ZrWCoSi2 in I-4m2, Mo substituting for W, 1 in 5 by GGA-PBEsol -> a-axis length 3.734 angstrom, cell length c 10.69 angstrom, average distance from the impurity site to the 8 nearest atoms 2.531 angstrom, volume change per atom -0.069 %
In4AlP3Sb2 in I-4m2, (100) surface, 8.6 Å film by BEEF-vdW -> ionization potential (IP) 4.94 eV
Ni2TaTe3 in P21/m, No. 11 by rVV10 -> E_f -0.28 eV atom⁻¹
AlRu4Ti5 in P4/mmm, No. 123 by PET-MAD-S 1.6 (machine-learned potential) -> B_0 152 GPa
InPd in Pm-3m, No. 221, substitutional Sn impurity at the Pd site (SnPd), 1 in 16 by r²SCAN -> substitution energy E_sub 2.65 eV
Cs2ThI6, (111) film, about 14 Å thick (on the ordered crystal's own axes), with Cl for the outermost I by GGA-PBEsol -> average nearest-neighbor distance 3.080 angstrom, vertical distance between the top and bottom atoms 9.828 angstrom, shortest interatomic distance between a substituted site and the remainder of the film 2.634 angstrom
Sr2Sn, (001) film, about 10 Å thick by GGA-PBEsol -> conduction band minimum below the vacuum level 2.41 eV
NbVIr6 in P-6m2 by DFT-LDA (remark: doubtful: it includes the strain energy of another functional's geometry) -> excess enthalpy over a mechanical mixture of P63/mmc VIr3 and P63/mmc NbIr3 21.08 meV/atom
(10-10)-oriented TaCaN2 surface in R-3m, No. 166, 4.5 Å film by r²SCAN+SOC -> density of states within about 0.2 eV of the Fermi energy 0.349 states/eV per atom
Ir4Ti4SiGe3 in Pm, No. 6 by GGA-PBEsol -> theoretical band-gap energy 0.00 eV
BaBr2 in P31m, No. 157, neutral vacancy on the Ba sublattice (VBa) (site 2 of 2), 27-atom cell, Br-rich by HSE (remark: doubtful: it includes the strain energy of another functional's geometry) -> formation energy E_f 2.32 eV
YSrO in C2/m, No. 12 by GGA-PBEsol -> atomic volume 31.7 Å^3/atom
Co5Al6 in Immm by MACE-MPA-0 (machine-learned potential) -> VRH shear modulus G 99.57 GPa, Young's modulus E in the Hill approximation 249.0 GPa, frequency of the highest optical mode at Γ in the computed cell 360.3 1/cm, Poisson's ratio from the Hill-averaged bulk and shear moduli 0.250, polycrystalline longitudinal elastic wave velocity v_l 7.334 km s⁻¹, transverse sound velocity v_t of the polycrystalline aggregate 4.233 km s⁻¹
MoW2S6 in Cm, No. 8, nanosheet, 1 layer by r²SCAN+D3(BJ) -> average nearest-neighbor distance 2.404 angstrom, vertical distance between the top and bottom atoms 3.118 angstrom, a-axis length 5.496 angstrom
W5S7Se3, substitutional Te impurity at the S site (TeS) (site 3 of 7) in a sheet, 1 in 14 by GGA-PBEsol (remark: doubtful) -> ionization potential (IP) 5.45 eV
InTl2YBr6 in R3, No. 146, substitutional Pb impurity at the Tl site (PbTl) (site 2 of 2), 1 in 6 by HSE -> theoretical widest gap in the density of states around E_F 1.813 eV, theoretical energy gap between occupied and unoccupied states 1.113 eV, total spin moment m_s of the cell 1 μB, largest single-site spin moment (m_max) 0.239 μB
Fe3Ni2 in Pmna, (100) surface, 8.0 Å film by r²SCAN -> density of states within about 0.2 eV of the Fermi energy 0.859 states/eV per atom, spin polarization P close to the Fermi level -69.17 %, largest single-site spin moment (m_max) 2.941 μB
(100)-oriented Ga2Ta4C surface in Pbam, No. 55, 3.6 Å film by GGA-PBEsol -> specific surface energy 2.56 J m-2
Ti2ZnN in P63/mmc, Ru substituting for Zn, 1 in 8 by r²SCAN -> substitution energy E_sub 0.32 eV
TeSe2, substitutional Po impurity at the Te site (PoTe) in a sheet, 1 in 12 by HSEsol (remark: doubtful: the cells may differ in a second way, such as a distortion that only some of them made, so their differences needn't come from the stated change) -> theoretical widest gap in the density of states around E_F 1.956 eV, theoretical energy gap between occupied and unoccupied states 1.956 eV
(100)-oriented RuLa2Ca surface in C2/m, No. 12, 6.3 Å film by HSE12 -> ionization potential (IP) 2.67 eV
(010)-oriented ZnCdSSe surface in Pm, No. 6, 18.1 Å film by HSE -> conduction band minimum below the vacuum level 3.88 eV
hexagonal MgB2, substitutional P impurity at the B site (PB), 1 in 48 by GGA-PBEsol -> substitution energy E_sub -0.44 eV
Fr2AsOF5 in I4mm, No. 107, neutral vacancy on the Fr sublattice (VFr), 36-atom cell by r²SCAN -> total spin moment m_s of the cell 1 μB, largest single-site spin moment (m_max) 0.266 μB
BaOs4Sb12 in Im-3, neutral Sb vacancy, 34-atom cell by HSE -> density of states within about 0.4 eV of the Fermi energy 0.416 states/eV per atom
PdLi2Br6 in P-31m, No. 162, neutral vacancy on the Li sublattice (VLi), 27-atom cell, from the pure elements by DFT-LDA (remark: doubtful: it includes the strain energy of another functional's geometry) -> formation energy E_f 4.19 eV
Rb2VCl4Br2 in I4/mmm, (101) surface, 11.5 Å film by HISS -> largest single-site spin moment (m_max) 1.020 μB
GaPdBa in P213, No. 198 by SevenNet-0 (machine-learned potential) -> VRH shear modulus G 6.35 GPa, Young's modulus E in the Hill approximation 18.18 GPa, single-crystal elastic constant C11 48.80 GPa, single-crystal elastic constant C12 42.55 GPa, single-crystal elastic constant C44 10.16 GPa, Poisson's ratio from the Hill-averaged bulk and shear moduli 0.432
Bi2Si3O9 in P63/m by r²SCAN -> a-axis length 6.836 angstrom, cell length c 9.519 angstrom
CoCu2 in P2/m by GGA-PBEsol -> B_0 186 GPa
(11-20)-oriented Y2SiSe surface in R-3m, No. 166, 12.1 Å film by optB86b-vdW (remark: doubtful: it includes the strain energy of another functional's geometry) -> specific surface energy 1.45 J m-2
(110)-oriented Ni3Sc2Y surface in P4/mmm, No. 123, 9.0 Å film by r²SCAN -> density of states within about 0.2 eV of the Fermi energy 0.610 states/eV per atom